{"formula": "CuCo2Sn2", "sg": "Pmma", "case": "under biaxial strain of -0.8% in the (100) plane", "xc": "PET-OMat-S (machine-learned potential)", "volume [Å³ per atom]": 15.4}
{"formula": "SrGeH6", "sg": "R-3m", "xc": "SCAN", "remark": "doubtful: it includes the strain energy of another functional's geometry", "formation energy [eV per atom]": -0.08}
{"formula": "pseudobrookite-type MgTi2O5", "case": "biaxially strained by +1.6% in the (010) plane, cell otherwise fixed", "xc": "rigid-ion Morse (force field)", "E(ε) − E(0) [meV per atom]": 7.519, "average of the two in-plane principal stresses (tension taken as positive) [GPa]": 6.227}
{"formula": "YRu2GeSi", "sg": "I4mm", "xc": "r²SCAN", "density of states within about 0.2 eV of the Fermi energy [states/eV per atom]": 0.468}
{"formula": "Sn2BiSbTe5", "sg": "P1", "case": "P1 ordering, 67% unlike pairs", "xc": "GGA-PBEsol", "formation energy [eV per atom]": -0.18}
{"formula": "ZnGa2SnN4", "sg": "Pm", "xc": "GGA-PBEsol", "remark": "doubtful: the gap is so narrow that the bands may be inverted", "reciprocal of the direction-averaged inverse hole effective mass [mₑ]": 0.178}
{"formula": "Na2CdSnSe4", "sg": "I-4", "xc": "LDA", "reciprocal of the direction-averaged inverse hole effective mass [mₑ]": 0.449}
{"formula": "ZrMo2SiC4", "sg": "P3m1", "case": "under biaxial strain of -0.5% in the (11-20) plane", "xc": "TM", "density of states within about 0.2 eV of the Fermi energy [states/eV per atom]": 0.342}
{"formula": "TmAuGe", "sg": "P6_3mc", "xc": "SevenNet-l3i5 (machine-learned potential)", "volume [Å³ per atom]": 20.7}
{"formula": "C26H12Se8", "sg": "P-1", "case": "same cell size and shape as C26H12S8", "xc": "PBEsol+D3(BJ)", "remark": "doubtful", "effective mass of electrons [mₑ]": 3.15}
{"formula": "YPdMn", "sg": "Pmma", "xc": "PET-OMat-S (machine-learned potential)", "remark": "not the ground state; doubtful: it relaxed to a cell whose proportions differ from the given one's by over 8%", "Hill-averaged shear modulus GH [GPa]": 29.77, "Young's modulus E in the Hill approximation [GPa]": 78.50, "Poisson's ratio (Voigt–Reuss–Hill average)": 0.319, "longitudinal wave velocity of the polycrystalline aggregate [km/s]": 4.036, "S-wave velocity of the polycrystalline material [km/s]": 2.083, "θD from elastic constants [K]": 255.0}
{"formula": "CrSi2-type WAl2", "case": "under 2 GPa", "xc": "GGA-PBEsol", "volume [Å³ per atom]": 15.0}